Calculated properties

Within transition-state theory on rev-vdW-DF2//r2SCAN+rVV10, H2O adsorbed on a full inhibitor layer of butylphosphonic acid (bound by BuPO3H2 + OH* → PC4H10O3* + H2O; 0.7 per nm²) on methylated amorphous SiO2 (a model of SiOCH), with 2.8 Si-CH3 and 1.4 OH per nm² (1.45 nm² cell) (remark: r2SCAN+rVV10 missed its lab check on layers' densities and losses; one patch of a glass that a learned potential made; the slab may have a lower form) is found to have a molecular desorption activation energy from the local Arrhenius slope at 250 °C of 0.44 eV, a decadic logarithm of the molecular desorption rate constant in s⁻¹ at 150 °C of 10.6, a decadic logarithm of the molecular desorption rate constant in s⁻¹ at 250 °C of 11.6, a decadic logarithm of the molecular desorption rate constant in s⁻¹ at 350 °C of 12.3 and a decadic logarithm of the molecular desorption rate constant in s⁻¹ at 450 °C of 12.7.